DFT results

the reaction PH* → H* + P* on Ni/Si-terminated NiSi(111) by rev-vdW-DF2 (remark: this method missed its lab check) → reaction barrier measured from the adsorbed reactant 0.19 eV
conversion of surface-bound O2 to 2 O adatoms on the Rh(111) facet with an EtCp surface density of 1.9 per nm², slab cell with a surface area of 1.57 nm² by RPBE//rev-vdW-DF2 → reaction barrier measured from the adsorbed reactant 0.09 eV, reverse activation barrier from the separately adsorbed products 2.82 eV
the reaction Ta((CH3)3CN)(N(CH3)2)2* → Ta(N(CH3)2)2* + (CH3)3CN* on N-terminated ε-TaN(10-11) by optB88-vdW//rev-vdW-DF2 (remark: the same calculation in rev-vdW-DF2 missed its lab check; the saddle has no imaginary mode on a rigid slab) → reaction barrier measured from the adsorbed reactant 1.09 eV
CH3NH(ads) → CH3N(ads) + H(ads) on IrAl(110) with mixed Al/Ir termination by rev-vdW-DF2 (remark: this method missed its lab check) → reaction barrier measured from the adsorbed reactant 0.86 eV
CNC(CH2)NC* dissociation into CH2CNC* and CN* on Co(0001) by optB88-vdW//rev-vdW-DF2 (remark: the same calculation in rev-vdW-DF2 missed its lab check) → reaction barrier measured from the adsorbed reactant 1.28 eV
CH2CHCH(CH2)O(ads) → CH2CHCHCH2(ads) + O(ads) on the Ir(111) surface by r²SCAN+rVV10//rev-vdW-DF2 (remark: the same calculation in rev-vdW-DF2 missed its lab check) → reaction barrier measured from the adsorbed reactant 1.03 eV
surface reaction Al(CH3)ClI* → Al(CH3)I* + Cl* on the Al-terminated γ-TiAl(110) surface by RPBE//rev-vdW-DF2 → reaction barrier measured from the adsorbed reactant 0.20 eV, transition-state energy relative to the gas-phase reactant -0.78 eV
surface reaction MoO(NH3)Cl(ads) → MoO(NH3)(ads) + Cl(ads) on the Mo/N-terminated (001) plane of β-Mo2N by optB88-vdW//rev-vdW-DF2 (remark: the same calculation in rev-vdW-DF2 missed its lab check) → reaction barrier measured from the adsorbed reactant 0.69 eV
reaction CH3CH(CH3)NC(CH3)(O)NCH(CH3)CH3* → iPr-amd* + O* on Cu(111), iPr-amd: N,N'-diisopropylacetamidinate by optB88-vdW//rev-vdW-DF2 (remark: the same calculation in rev-vdW-DF2 missed its lab check) → reaction barrier measured from the adsorbed reactant 0.02 eV
H abstraction from adsorbed SiHOC(CH3)(CHC(CH3)(O)), giving SiOC(CH3)(CHC(CH3)(O))* + H*, on Co/Si-terminated CoSi(100) by r²SCAN+rVV10//rev-vdW-DF2 (remark: the same calculation in rev-vdW-DF2 missed its lab check; the slab's lower magnetic state isn't used) → reaction barrier measured from the adsorbed reactant 0.51 eV
surface decomposition of SiF3I* to SiF2I* + F* on the Si termination of TaSi2(10-12) by RPBE//rev-vdW-DF2 (remark: a lower path, on which other bonds change too, may exist; the reactant is unbound in this method, so this means little) → reaction barrier measured from the adsorbed reactant 1.09 eV
Mo(CH3)Cl(ads) → Mo(CH3)(ads) + Cl(ads) on the Mo(321) surface by optB88-vdW//rev-vdW-DF2 (remark: the same calculation in rev-vdW-DF2 missed its lab check) → reaction barrier measured from the adsorbed reactant 0.05 eV